DFT results

Tl4ThTe4 in C2/m; r2SCAN+rVV10; average phonon frequency of the Tl atoms: 43 cm⁻¹; average phonon frequency of the Th atoms: 86 cm⁻¹; average phonon frequency of the Te atoms: 89 cm⁻¹
Ba3MnS5 in I4/mcm; r2SCAN+rVV10; centroid of the phonon DOS: 163 cm⁻¹; θD (from mean phonon frequency): 313 K; largest frequency gap in the phonon band structure: 115 cm⁻¹; energy of zero-point lattice vibrations: 30.4 meV atom⁻¹; specific heat at constant volume at 298 K: 0.334 J/(g K)
LaBS3 in Pna21; r²SCAN; average phonon frequency of the La atoms: 103 cm⁻¹; average phonon frequency of the B atoms: 625 cm⁻¹; average phonon frequency of the S atoms: 245 cm⁻¹
NaInGe2O6 pyroxene; r²SCAN; average phonon frequency of the Na atoms: 168 cm⁻¹; average phonon frequency of the In atoms: 176 cm⁻¹; average phonon frequency of the Ge atoms: 300 cm⁻¹; average phonon frequency of the O atoms: 464 cm⁻¹
CuHg2BS4 in I-4; r²SCAN; average phonon frequency of the Cu atoms: 114 cm⁻¹; average phonon frequency of the Hg atoms: 57 cm⁻¹; average phonon frequency of the B atoms: 541 cm⁻¹; average phonon frequency of the S atoms: 276 cm⁻¹
PrCuAl3 in I4mm; r²SCAN; average phonon frequency of the Pr atoms: 113 cm⁻¹; average phonon frequency of the Cu atoms: 161 cm⁻¹; average phonon frequency of the Al atoms: 254 cm⁻¹
Cs2NaFeF6 in Fm-3m; r2SCAN+U; average phonon frequency of the Cs atoms: 78 cm⁻¹; average phonon frequency of the Na atoms: 160 cm⁻¹; average phonon frequency of the Fe atoms: 273 cm⁻¹; average phonon frequency of the F atoms: 252 cm⁻¹
BiNiO3 in P-1; r2SCAN+U; average phonon frequency of the Bi atoms: 123 cm⁻¹; average phonon frequency of the Ni atoms: 222 cm⁻¹; average phonon frequency of the O atoms: 395 cm⁻¹
LiAlB2O5 in C2/c; r²SCAN; average phonon frequency of the Li atoms: 364 cm⁻¹; average phonon frequency of the Al atoms: 483 cm⁻¹; average phonon frequency of the B atoms: 918 cm⁻¹; average phonon frequency of the O atoms: 536 cm⁻¹
Ni8Ge in I4/mmm; r²SCAN; average phonon frequency of the Ni atoms: 205 cm⁻¹; average phonon frequency of the Ge atoms: 175 cm⁻¹
Ca2Hf3O8 in C2/m; r²SCAN; average phonon frequency of the Ca atoms: 216 cm⁻¹; average phonon frequency of the Hf atoms: 161 cm⁻¹; average phonon frequency of the O atoms: 439 cm⁻¹
full-Heusler Fe2TiSi; r²SCAN; average phonon frequency of the Fe atoms: 273 cm⁻¹; average phonon frequency of the Ti atoms: 301 cm⁻¹; average phonon frequency of the Si atoms: 344 cm⁻¹
TaIr7 in Fm-3m; r²SCAN; average phonon frequency of the Ta atoms: 142 cm⁻¹; average phonon frequency of the Ir atoms: 142 cm⁻¹
CsIO4 in Pnma; r²SCAN; average phonon frequency of the Cs atoms: 57 cm⁻¹; average phonon frequency of the I atoms: 223 cm⁻¹; average phonon frequency of the O atoms: 381 cm⁻¹
Ba3P3N7 in P2/c; r²SCAN; average phonon frequency of the Ba atoms: 104 cm⁻¹; average phonon frequency of the P atoms: 564 cm⁻¹; average phonon frequency of the N atoms: 578 cm⁻¹
SrCo3(PO4)3 in Imma; r2SCAN+U; centroid of the phonon DOS: 463 cm⁻¹; θD (from mean phonon frequency): 889 K; largest frequency gap in the phonon band structure: 142 cm⁻¹; energy of zero-point lattice vibrations: 86.1 meV atom⁻¹; specific heat at constant volume at 298 K: 0.582 J/(g K)